Computed values

orthorhombic Sc2Se (Cmcm, no. 63); DFT-r2SCAN; average QTAIM charge of Sc: 0.75 e; average QTAIM charge of Se: -1.50 e
trigonal RbInMo2O8 (rubidium indium molybdate) (P-3m1, no. 164); DFT-r2SCAN; shear modulus μ: 17.7 GPa; elastic modulus (E): 45.0 GPa; ν: 0.27; D_calc: 3.83 g/cc; modulus of hydrostatic compression: 27.0 GPa; universal elastic anisotropy index: 1.2
monoclinic Cr2NbSe6 (C2/m, no. 12); r2SCAN+rVV10; spontaneous magnetization: 0.31 T; spin polarization at E_F: 40 %
PdAgGa4 (Fddd); DFT-r2SCAN; wavelength at the reflectance minimum: 720 nm; dip reflectivity R_dip: 63 %
CrFe2Ru (P4/mmm); r2SCAN + SOC; magnetocrystalline anisotropy K: -1.27 MJ/m³; magnetocrystalline anisotropy energy: -0.14 meV per magnetic atom; spin contribution to the magnetization: 0.73 T
tetragonal Rb2MnH5 (P4/mmm, no. 123); r2SCAN shifted to the HSE06 gap; calculated absorption onset relative to the band gap: 0.82 eV; photon energy at which the direct absorption coefficient reaches 10 μm⁻¹: 3.49 eV; direct absorption coefficient at 589 nm: 0.25 per μm; maximum theoretical PV efficiency for a 0.5-micrometer-thick absorber (direct absorption only): 10.4 %
monoclinic AgTeO4 (P2/m, no. 10); DFT-HSE06; calculated energy band gap: 1.9 eV
monoclinic CsRbAs2S4 (C2, no. 5); r2SCAN+rVV10; formation energy relative to the convex hull: 60 meV per atom; cohesive energy: 3.25 eV/atom; D_calc: 3.19 g/cc
triclinic C10H10N2O8 (P-1, no. 2); r2SCAN+rVV10; mean atoms-in-molecules (AIM) basin volume for C: 7.8 Å^3; mean atoms-in-molecules (AIM) basin volume for H: 2.5 Å^3; mean atoms-in-molecules (AIM) basin volume for O: 16.9 Å^3; mean atoms-in-molecules (AIM) basin volume for N: 12.9 Å^3
monoclinic Nb2W3Mo2 (C2/m, no. 12); DFT-r2SCAN; second-order elastic constant C11: 430 GPa; second-order elastic constant C12: 167 GPa; second-order elastic constant C13: 181 GPa; second-order elastic constant C22: 458 GPa; second-order elastic constant C23: 165 GPa; second-order elastic constant C33: 443 GPa
tetragonal K2CuBr4 (P4/mmm, no. 123); r2SCAN+rVV10 shifted to the HSE06 gap; long-wavelength refractive index: 1.84; high-frequency dielectric constant ε_∞: 3.38; real part of the complex refractive index at 589 nm: 2.29; long-wavelength Δn: 0.325; birefringence Δn at 589 nm: 0.903; photon energy at which the direct absorption coefficient reaches 1 μm⁻¹: 2.24 eV
Sc10In3Bi3 (P-62m); DFT-r2SCAN; mean atoms-in-molecules (AIM) basin volume for Sc: 15.1 Å^3; mean atoms-in-molecules (AIM) basin volume for In: 38.6 Å^3; mean atoms-in-molecules (AIM) basin volume for Bi: 39.5 Å^3
triclinic Sr2MnGaS5 (P1, no. 1); DFT-r2SCAN; electron DOS effective mass: 3.0 m_0; CB effective density of states at 300 K: 1.3e+20 cm^-3; energy of the next same-spin conduction band above the lowest conduction band: 0.00 eV; effective hole mass: 14 m_0; density-of-states mass m_d* for holes: 7.8 m_0; 300 K effective density of valence-band states N_V: 5.4e+20 cm^-3
BiNiSbO6 (P42nm); r2SCAN+U shifted to the HSE06 gap; calculated absorption onset relative to the band gap: 0.60 eV; photon energy at which the direct absorption coefficient reaches 10 μm⁻¹: 2.94 eV; direct absorption coefficient at 589 nm: 1.5 per μm; maximum theoretical PV efficiency for a 0.5-micrometer-thick absorber (direct absorption only): 18.9 %
Pd4In3Ga4 (Immm); DFT-r2SCAN; imaginary part of the interband dielectric function at 0.5 eV: 92; imaginary part of the interband dielectric function at 0.75 eV: 53; imaginary part of the interband dielectric function at 1 eV: 40; imaginary part of the interband dielectric function at 1.25 eV: 30; imaginary part of the interband dielectric function at 1.5 eV: 28; imaginary part of the interband dielectric function at 2 eV: 16
PrLuO3 (Pnma); DFT-HSE06 (remark: 4f levels left out); calculated minimum direct band gap: 6.17 eV
tetragonal Ti2NbBi (P4/mmm, no. 123); DFT-r2SCAN; Fermi-level DOS including spin-orbit effects: 0.73 per eV per atom
tetragonal Rh3Pt5 (P4/mmm, no. 123); DFT-r2SCAN; Curie point T_c: 424 K; magnetic ordering temperature in the mean-field approximation: 726 K; asymptotic Curie temperature: 493 K; bandwidth of the spin-wave dispersion: 856 meV
rhombohedral Sr2Pd2Cu15 (R-3m, no. 166); DFT-r2SCAN; atomic volume: 14 Å3/atom
orthorhombic LaIr3Si2 (Imma, no. 74); DFT-r2SCAN; bulk modulus B: 207 GPa
monoclinic Ba2SrYO4 (P2/m, no. 10); DFT-r2SCAN; formation energy per atom: -2.9 eV/atom
triclinic C12H9ClN2O4 (P-1, no. 2); r2SCAN+rVV10 shifted to the HSE06 gap; RI at 589 nm (vibration direction 27° from b): 1.56; refractive index (589 nm, 33° from c): 2.02; index of refraction at 589 nm along a principal axis tilted 38° from a: 2.29
monoclinic Na2MnV2S6 (C2/m, no. 12); DFT-r2SCAN; Mn atomic magnetic moment μ(Mn): 3.39 μB; V atomic magnetic moment μ(V): 1.66 μB
orthorhombic Ir5Pt (Cmmm, no. 65); DFT-r2SCAN; absorption cross section per unit volume of a small sphere in water from 400 to 700 nm: 7.2 μm²/μm³; absorption cross section per unit volume of a small sphere in water from 700 to 1350 nm: 1.8 μm²/μm³